Simulation summary

reaction MoH2Cp2(g) + 20/3 O3(g) → Mo(s) + 10 CO2(g) + 6 H2(g) by optB88-vdW//rev-vdW-DF2 (remark: this method missed its lab check, putting depositions too far uphill) → electronic reaction energy -49.85 eV, reaction free energy with each gas at 1 bar (200 °C) -55.45 eV, reaction free energy with each gas at 1 bar (300 °C) -56.49 eV, reaction free energy with each gas at 1 bar (400 °C) -57.55 eV
reaction Ru(cod)(CO)3(g) + 10 H2(g) → Ru(s) + 3 CO(g) + 8 CH4(g), cod: 1,5-cyclooctadiene by RPBE//rev-vdW-DF2 (remark: this method missed its lab check, putting depositions too far uphill) → electronic reaction energy -7.29 eV, reaction free energy with each gas at 1 bar (200 °C) -7.07 eV, reaction free energy with each gas at 1 bar (300 °C) -7.27 eV, reaction free energy with each gas at 1 bar (400 °C) -7.43 eV